First-principles data

Within harmonic transition-state theory on RPBE//rev-vdW-DF2, the reaction Ru(acac)2(CO)2* + O* → Ru(acac)(CO)2* + CH3C(O)2CHC(CH3)O* on Ru(10-11) (acac: acetylacetonate) (remark: the saddle is only one stage's, and another may be higher; the barrier may be far too high, as the path may not begin at the reactant's lowest pose; DFT didn't follow the whole path) is found to have a log10 of the site-normalized forward rate constant in s⁻¹ at unit coverages, 200 °C of -5.1, a log10 of the site-normalized forward rate constant in s⁻¹ at unit coverages, 300 °C of -2.0, a log10 of the site-normalized forward rate constant in s⁻¹ at unit coverages, 400 °C of 0.2 and a log10 of the reverse rate constant in s⁻¹ at 300 °C, per site at unit coverages of -7.6.

The Nb–Si complex (NbHf–SiHf) in monoclinic HfO2 (P21/c) (net spin moment: 1 μB for charge -2, 2 μB for charge -3) was studied in HISS (remark: may be a broken-symmetry spin state; the pair isn't bound at some charges; the host also self-traps holes; such values missed their lab check), where its vertical emission energy for radiative capture of a hole by the defect in charge state -3 equals 4.76 eV.

Within harmonic transition-state theory on RPBE//rev-vdW-DF2, the reaction cyclo[CH2CHCHCHCHCH]* → C6H6* + H* on Al/Ru-terminated RuAl(110) is found to have a decadic logarithm of the forward rate coefficient in s⁻¹ at 200 °C of 7.2, a decadic logarithm of the forward rate coefficient in s⁻¹ at 300 °C of 8.3, a decadic logarithm of the forward rate coefficient in s⁻¹ at 400 °C of 9.1 and a log10 of the reverse rate constant in s⁻¹ at 300 °C, per site at unit coverages of 4.0.

Within TASK, Si on C's site near the interface of nitrided SiO2 on the polar faces of 4H-SiC (0.4 Å into the 4H-SiC from interface 2, the C face, (000-1), of 4H-SiC against nitrided SiO2, at a site bonded to 1 O + 3 Si) (remark: one site in one model; one charge is only metastable; includes a wider rearrangement of the stack; not converged with the cell's size; the same calculation in HSE06 missed its lab check) is found to have an ε(+2/+1) − E_VBM, 4H-SiC of -0.55 eV.

A C atom (bonded to H and 2 C; one of 3 alike) of intact adsorbed phenol on clean Si(100)-p(2×2) with buckled dimers (adsorbate coverage of 0.85 per nm²) was studied in r²SCAN on r²SCAN+rVV10 geometries, where its net Bader charge of the carbon atom in the ground state equals -0.15 e, its Bader charge on C in the core-hole state, including the charge of the hole equals -1.23 e, its Bader electrons gained by the adsorbate upon core-hole creation (overestimates the charge transfer) equals 0.33 and its difference between the highest and lowest initial-state C 1s shifts of like atoms equals 0.30 eV.

Within r2SCAN, an As dangling bond (backed by three Ga) near the interface of HfO2 on GaAs(110) (1.2 Å into the GaAs from interface 2, the lower (110) face of GaAs against HfO2, total charge 0, reaction: As• + NH3 → As-NH2 + H) (remark: one path at one site in one model; the released atom ends up bonded, not free; more than one step, with one saddle converged; not checked against measurements) is found to have a forward energy barrier of 2.26 eV.

the reaction CoCp(CO)2* → CoCp(CO)* + CO* on Co/Si-terminated CoSi(100) precovered with 20.5 Co per nm² (in-plane cell area 1.56 nm²) was studied in harmonic transition-state theory on r²SCAN+rVV10//rev-vdW-DF2 (remark: the same calculation in rev-vdW-DF2 missed its lab check on clean surfaces' barriers; the energy of spin polarization is rev-vdW-DF2's; no saddle was found on the path; the slab's lower magnetic state isn't used; may be too fast, as any rise to the separated fragments isn't counted), where its log10 of the reaction probability per gas-surface collision at 300 °C equals 0.0.

Within r²SCAN+rVV10, a vacuum-separated ZrO2 (111) slab containing 6 cation layers and constructed from the monoclinic structure (space group P21/c) (Gd-doped at the slab center, 2 Gd on Zr sites and 1 oxygen vacancy per 49 Å², unpassivated) (remark: not checked against measurements) is found to have a solution energy E_sol referenced to C-type Gd2O3 and monoclinic ZrO2 of 0.647 eV per Gd and a magnitude of the change in the vacuum-level step ΔE_vac due to doping of 0.25 eV.

(001)-oriented polar orthorhombic Hf0.5Zr0.5O2 (space group Pca2_1) between short-circuited tantalum-terminated TaN(111) electrodes (8-cation-layer single-domain film, chemically ordered alloy, rock-salt TaN electrodes strained to match it, abrupt interfaces, polarization relative to cubic fluorite, H-enriched top interface (1/2 atom added per outermost cation), polarized toward the top electrode) was studied in spin-polarized r²SCAN+rVV10 on geometries relaxed without spin (remark: not checked against measurements; an electrode reconstructed; an electrode reconstructed in the reference capacitor; includes any change in the interface's reconstruction), where its hydrogenation energy of the interface relative to the stoichiometric one, referenced to H2 at 0 K, uncorrected equals -1.10 eV per H added.

Within HSE06 ΔSCF on r²SCAN+rVV10 geometries, an N atom (in C12H29N3Ta; bonded to 2 C and Ta; one of 2 alike) of the adsorbed product of the step N-H* + Ta(NtBu)(NEt2)3 → N-Ta(NtBu)(NEt2)2* + HNEt2 on β-Si3N4 (0001) with surface densities of 6.0 nm⁻² for NH2 and 6.0 nm⁻² for NH (adsorbate coverage of 0.67 per nm²) (remark: its lab check passed, but had no case like this; the product may have lower forms) is found to have a N 1s core-level binding energy (CLBE, from the surface's pre-adsorption vacuum level, aligned to one measured peak) of 402.08 eV and a ΔBE(N 1s) vs. the substrate peak of 1.64 eV.

An O atom (neighbours Ga at 1.89 Å (which has 4 O), Zn at 1.93 Å (4 O), In at 2.09 Å (6 O)) in amorphous 3:2:1 indium-gallium-zinc oxide (undefected host, quenched structure no. 5, broadening width 1 eV, energies corrected to reproduce the experimental peak in ZnO) was studied in r²SCAN with half a core hole (remark: such values missed their lab check; a learned potential made the glass), where its oxygen K-edge photoabsorption onset (defined by σ reaching 0.25 Mb) equals 531.64 eV, its centroid energy of the O K-edge absorption spectrum between 528 and 548 eV equals 538.96 eV, its O K-edge XAS peak position (1st of 4 peaks) equals 535.1 eV, its E_peak (O K-edge XAS, 2nd of 4 peaks) equals 537.3 eV, its photon energy at the 3rd of 4 O K-edge absorption maxima equals 538.9 eV and its X-ray absorption peak energy Ep (O K edge, 4th of 4 peaks) equals 541.1 eV.

Sb at a Σ = 11 (332)[1-10] symmetric tilt GB in body-centred cubic Mo (most stable site, solute coverage of 1 atom per 0.93 nm²) was studied in r2SCAN, where its distance from the Sb solute to the nearest Mo atom equals 2.76 angstrom, its Q_Bader(Sb solute) equals -0.43 e and its V_Vor(Sb solute) equals 18.6 Å³.

a Si vacancy near the interface of HfO2/SiO2 on Si0.75Ge0.25(001) strained to Si (1.6 Å into the Si0.75Ge0.25 from interface 4, the lower (001) face of Si0.75Ge0.25 against SiO2, at a site bonded to 4 Si, Fermi level at the VBM of Si0.75Ge0.25, against Si) was studied in HISS (remark: one site in one model; includes a wider rearrangement of the stack; not converged with the cell's size; not checked against measurements), where its formation energy (q = 0) equals 2.90 eV.

Within HSE06 ΔSCF on r²SCAN+rVV10 geometries, a surface O atom (bonded to 2 H and Al; accepting an H bond from O, donating an H bond to O; 0.2 Å above the adsorbate-free surface's top heavy atom) beside reacted HBr (split into Br (on Al) and H (on O)) on hydroxylated α-Al2O3(1-102), with 4.1 terminal OH and 4.1 bridging OH per nm² (coverage 0.82 per nm²) (remark: its lab check passed, but had no case like this; other products may be lower) is found to have an O 1s core-level binding energy (CLBE, from the surface's pre-adsorption vacuum level, aligned to one measured peak) of 538.91 eV and a ΔBE(O 1s) vs. the substrate peak of 3.15 eV.

Within RPBE at r²SCAN's lattice, the B–Sn complex (BC–SnC) in cubic diamond (C) (charge +1, C3v symmetry, atom: the defect's B, with 3 C and 1 Sn as neighbours) is found to have an Einstein frequency along the stiffest axis (all other atoms fixed) of 995 cm^-1.

Within r2SCAN, layered hexagonal GaN alloyed with Lu (33.3% of the cation sublattice), flat layers imposed (lattice-matched in plane to wurtzite (0001), biaxially strained by +1%, one SQS supercell (Ga32Lu16N48)) (remark: not checked against measurements) is found to have an energy referenced to the wurtzite film of 297.2 meV per formula unit.